Simulation summary

C vacancy with added H near the interface of nitrided SiO2 on the polar faces of 4H-SiC, 3.8 Å into the 4H-SiC from interface 1, the Si face, (0001), of 4H-SiC against nitrided SiO2 by HSE06 (remark: one site in one model; the passivant doesn't stay bonded at the defect; the defect moves or rebonds away from this site; this method missed its lab check) -> ε(0/-1) − E_VBM, 4H-SiC 2.38 eV